Simulation summary

r²SCAN on HSE06 geometries gives the Vac$_\text{O}$–P$_\text{Si}$ pair in hafnon (hafnium silicate) (charge 0, spin 1/2, about Cs symmetry, nucleus: Hf with 7 O at 2.11 to 2.28 Å, 3.58 Å from the atom with the most spin) (remark: this charge is never the stable one) a spin density integrated over the atom's Voronoi cell of 0.198 electrons. DD-PBE0 on HSE06 geometries predicts that a carbon interstitial adjacent to vanadium on the silicon site in 4H-silicon carbide (4H polytype, charge 0, spin 1/2, on the quasi-cubic site of Si, about Cs symmetry, nucleus: V with 5 C at 1.87 to 2.04 Å, part of the defect and with the most spin) has a spin density integrated over the atom's Voronoi cell of 0.651 electrons. HSE06 predicts that a Ni$_\text{Si}$ center in sinoite (disilicon dinitride oxide) (charge +1, spin 5/2, about C1 symmetry, nucleus: Si with 1 O at 1.61 Å and 3 N at 1.70 to 1.75 Å, 3.06 Å from the atom with the most spin) has a spin density integrated over the atom's Voronoi cell of 0.006 electrons, a local s-channel spin population (PAW-sphere projection) of -0.002 electrons, a p-orbital spin population in the atom's PAW sphere of -0.005 electrons and a d-projected spin magnetization within the atom's PAW sphere of 0.005 electrons. DD-PBE0 on HSE06 geometries gives the S$_\text{As}$–Ga$_\text{As}$ pair in zinc-blende gallium arsenide (charge 0, spin 1/2, about C1 symmetry, nucleus: Ga with 1 Ga at 2.43 Å and 3 As at 2.46 to 2.51 Å, 2.43 Å from the atom with the most spin) (remark: sensitive to the k-mesh) a spin density integrated over the atom's Voronoi cell of 0.062 electrons. HSE06 gives Y on Hf's site next to interstitial Cu in monoclinic HfO2 (P21/c) (charge -1, spin 1/2, about C1 symmetry, nucleus: Cu with 3 O at 1.94 to 2.19 Å and 4 Hf at 2.57 to 2.75 Å, part of the defect and with the most spin) (remark: this charge is never the stable one) a spin density integrated over the atom's Voronoi cell of 0.264 electrons, a local s-channel spin population (PAW-sphere projection) of 0.076 electrons, a p-orbital spin population in the atom's PAW sphere of 0.030 electrons and a d-projected spin magnetization within the atom's PAW sphere of 0.017 electrons. HSE06 predicts that the Na$_\text{i}$–Zn$_\text{Si}$ pair in diamond cubic silicon (charge 0, spin 1/2, about Cs symmetry, nucleus: Si with 4 Si at 2.35 to 2.36 Å, 6.05 Å from the atom with the most spin) (remark: probably depends on the cell's size) has a spin density integrated over the atom's Voronoi cell of 0.023 electrons, a local s-channel spin population (PAW-sphere projection) of 0.001 electrons, a p-orbital spin population in the atom's PAW sphere of 0.010 electrons and a d-projected spin magnetization within the atom's PAW sphere of 0.001 electrons. PBEsol on HSE06 geometries predicts that Al on Zr's site next to Hf on Zr's site in monoclinic ZrO2 (P21/c) (charge 0, spin 1/2, about C1 symmetry, nucleus: Hf with 7 O at 2.04 to 2.27 Å, part of the defect, 5.68 Å from the atom with the most spin) (remark: a lower, rearranged state exists) has a spin density integrated over the atom's Voronoi cell of 0.000 electrons. PBEsol on HSE06 geometries gives a Ti$_\text{La}$ center in hexagonal lanthanum oxide (P$\bar{3}$m1, No. 164) (charge 0, spin 1/2, about Cs symmetry, nucleus: La with 7 O at 2.34 to 2.77 Å, 3.44 Å from the atom with the most spin) a spin density integrated over the atom's Voronoi cell of 0.023 electrons. PBEsol on HSE06 geometries gives the Hf$_\text{Y}$–F$_\text{O}$ pair in C-type yttrium oxide (charge -2, spin 1, on the Y site with 6 O at a mean 2.28 Å, about C1 symmetry, nucleus: F with 4 Y at 2.28 to 2.43 Å and 3 O at 2.56 to 2.61 Å, part of the defect, 4.16 Å from the atom with the most spin) a spin density integrated over the atom's Voronoi cell of 0.022 electrons. HSE06 predicts that the F$_\text{O}$–As$_\text{Ge}$ pair in rutile germanium dioxide (P4$_{2}$/mnm, No. 136) (charge +1, spin 1/2, about Cs symmetry, nucleus: F with 2 Ge at 1.92 to 1.98 Å, part of the defect, 2.25 Å from the atom with the most spin) (remark: this charge is never the stable one) has a spin density integrated over the atom's Voronoi cell of 0.064 electrons, a local s-channel spin population (PAW-sphere projection) of 0.005 electrons and a p-orbital spin population in the atom's PAW sphere of 0.039 electrons. PBEsol on HSE06 geometries predicts that the W$_\text{Hf}$–Mg$_\text{Hf}$ pair in HZO (HfZrO$_{4}$) (Pc, No. 7) (polar orthorhombic phase, Hf and Zr in alternate (001) planes, charge -1, spin 1/2, about C1 symmetry, nucleus: W with 7 O at 1.92 to 2.27 Å, part of the defect and with the most spin) has a spin density integrated over the atom's Voronoi cell of 0.675 electrons. r²SCAN on HSE06 geometries predicts that the Cu$_\text{i}$–Ge$_\text{Si}$ pair in α-quartz silica (charge 0, spin 1/2, about C1 symmetry, nucleus: O with 2 Si at 1.65 to 1.66 Å and 1 Cu at 1.98 Å, 1.98 Å from the atom with the most spin) (remark: this charge is never the stable one) has a spin density integrated over the atom's Voronoi cell of 0.021 electrons.